Formula & Symmetry & Theory & Result \\
\hline
BiCTi$_6$ & R$\bar{3}$m & r²SCAN & Ti-site V$_{zz}$ -5.39 ×10²¹ V/m²; quadrupole asymmetry parameter for titanium 0.90; magnitude of C$_Q$(Ti) 32.2 MHz; highest ν$_{NQR}$(Ti) 6.30 MHz; C-site V$_{zz}$ 0.96 ×10²¹ V/m²; quadrupole asymmetry parameter for carbon 0.00 \\
Ca11Mg9Zn4 & Cmmm & r²SCAN & plasma frequency 3.75 eV; root mean square (RMS) electron velocity on the Fermi surface 4.33 ×10⁵ m/s; λ × ρ$_0$ 17.4 ×10⁻¹⁶ Ω m²; minimum plasma frequency 3.30 eV; Drude plasma energy (maximum over directions) 4.17 eV; ρλ along the most favorable axis 13.6 ×10⁻¹⁶ Ω m² \\
Cu2F5 & P-1 & r²SCAN & bulk modulus B 50 GPa \\
C$_{10}$H$_{15}$Cl$_2$N$_3$Zn & P$\bar{1}$ & r²SCAN+rVV10 shifted to the HSE06 gap & optical absorption edge at 1 μm⁻¹ (direct transitions only) 3.81 eV; calculated optical absorption onset relative to E$_g$ 0.11 eV; optical absorption edge at 10 μm⁻¹ (direct transitions only) 4.35 eV; α$_{dir}$(589 nm) 0.00 per μm; limiting efficiency of a 0.5-micrometre-thick solar cell based on the direct absorption spectrum 0.3 % \\
LaAu4Al8Si & P4mm & r²SCAN & interband contribution to ε$_2$ at 0.5 eV 101; interband contribution to ε$_2$ at 0.75 eV 58; interband contribution to ε$_2$ at 1 eV 32; interband contribution to ε$_2$ at 1.25 eV 20; interband contribution to ε$_2$ at 1.5 eV 15; interband contribution to ε$_2$ at 2 eV 12 \\
Cu$_2$(CH$_4$N$_2$S)(CN)$_2$ & P2$_1$ & r²SCAN & enthalpy of formation -0.02 eV per atom \\
F$_8$NaNp$_2$ & C2/m & r²SCAN & nearest-neighbour bond length d(Np–F) 2.23 Å; nearest-neighbour bond length d(Na–F) 2.28 Å \\
Br$_2$I$_2$Rb$_6$Se & C2/m & r²SCAN+rVV10 & hull distance 59 meV per atom; E$_{coh}$ 2.86 eV per atom; density 3.11 g/cc; formation energy per atom including spin-orbit coupling -1.623 eV per atom \\
AlCu$_2$GeTe$_4$ & I$\bar{4}$2m & r²SCAN+rVV10 & electron occupation of the 3d subshell per copper atom 9.8; occupied Cu 3d band center relative to the Fermi level -2.66 eV; electron occupation of the 3p subshell per aluminum atom 1.8; electron occupation of the 4s subshell per germanium atom 1.8; occupied Ge 4s band center relative to the Fermi level -8.38 eV; electron occupation of the 4p subshell per germanium atom 2.2 \\
AgGaO$_4$Zn$_2$ & I$\bar{4}$2m & r²SCAN & Ga-site V$_{zz}$ -4.40 ×10²¹ V/m²; quadrupole asymmetry parameter for gallium 0.00; magnitude of C$_Q$(Ga) 18.2 MHz; highest ν$_{NQR}$(Ga) 9.09 MHz; O-site V$_{zz}$ -4.59 ×10²¹ V/m²; quadrupole asymmetry parameter for oxygen 0.29 \\
C11H11NO6 & P-1 & r²SCAN+rVV10 shifted to the HSE06 gap & long-wavelength refractive index 1.74; electronic contribution to the dielectric constant 3.02; index of refraction at 589 nm 1.78; long-wavelength refractive-index anisotropy 0.466; birefringence Δn at 589 nm 0.528; V-number 22 \\
As$_2$La$_2$Pt & P6$_3$/mmc & r²SCAN+rVV10 & modulus of rigidity 42.1 GPa; modulus of elasticity 110 GPa; lateral contraction ratio ν 0.31; density 8.23 g/cc; B 93.4 GPa; universal elastic anisotropy (A$_U$) 0.17 \\
Au$_2$La$_3$Zn$_3$ & Cmcm & r²SCAN & orbital-resolved DOS at E$_F$ for La 5d (eV⁻¹ per La atom) 1.22; orbital-resolved DOS at E$_F$ for La 4f (eV⁻¹ per La atom) 0.15; orbital-resolved DOS at E$_F$ for Au 5d (eV⁻¹ per Au atom) 0.068; orbital-resolved DOS at E$_F$ for Zn 3d (eV⁻¹ per Zn atom) 0.009 \\
zirconium nitride fluoride (ZrNF) & R$\bar{3}$m & r²SCAN & hole eff. mass (ab plane) 0.87 m0 \\
Cl$_4$IrSc$_4$ & C2/c & r²SCAN & plasma frequency 1.10 eV; root mean square (RMS) electron velocity on the Fermi surface 1.57 ×10⁵ m/s; λ × ρ$_0$ 66.3 ×10⁻¹⁶ Ω m²; minimum plasma frequency 0.96 eV; Drude plasma energy (maximum over directions) 1.27 eV; ρλ along the most favorable axis 58.9 ×10⁻¹⁶ Ω m² \\
ordered Sr$_{0.4}$Ca$_{0.6}$GaSi & P$\bar{6}$m2 & r²SCAN & interband ε$_2$ averaged over 800–2500 nm 14 \\
PdSiSr$_2$ & Amm2 & r²SCAN & plasma frequency 2.90 eV; root mean square (RMS) electron velocity on the Fermi surface 4.18 ×10⁵ m/s; λ × ρ$_0$ 28.1 ×10⁻¹⁶ Ω m²; minimum plasma frequency 1.30 eV; Drude plasma energy (maximum over directions) 4.54 eV; ρλ along the most favorable axis 13.5 ×10⁻¹⁶ Ω m² \\
Ni$_5$V$_4$ & I4/mmm & r²SCAN & interband contribution to ε$_2$ at 0.5 eV 95; interband contribution to ε$_2$ at 0.75 eV 57; interband contribution to ε$_2$ at 1 eV 47; interband contribution to ε$_2$ at 1.25 eV 47; interband contribution to ε$_2$ at 1.5 eV 41; interband contribution to ε$_2$ at 2 eV 40 \\
CoPd$_2$Pt$_5$ & I4/mmm & r²SCAN & average Bader charge of Co 0.81 e; average Bader charge of Pd 0.09 e; average Bader charge of Pt -0.20 e \\
Ce2PuS6 & Immm & r²SCAN & effective electron mass in the a direction 5.8 m0 \\
Au$_3$LaZn & Pnma & r²SCAN & enthalpy of formation -0.64 eV per atom \\
Co$_2$MoZn & P4/mmm & r²SCAN & magnitude of C$_Q$(Co) 2.66 MHz; highest ν$_{NQR}$(Co) 0.571 MHz; Zn-site V$_{zz}$ -0.57 ×10²¹ V/m²; quadrupole asymmetry parameter for zinc 0.00; magnitude of C$_Q$(Zn) 1.69 MHz; highest ν$_{NQR}$(Zn) 0.508 MHz \\
U3O7F & Amm2 & r²SCAN+U shifted to the HSE06 gap & refractive index n$_a$ at 589 nm 2.26; refractive index along the b axis at 589 nm 2.09; refractive index n$_c$ at 589 nm 2.15 \\
Ba$_2$O$_6$PbW & C2/m & r²SCAN+SOC & VB spin splitting 0.00 meV; k-linear spin-splitting coefficient of the valence band 0.00 eV Å; conduction-band spin splitting 0.00 meV; conduction band spin splitting parameter α$_c$ 0.00 eV Å \\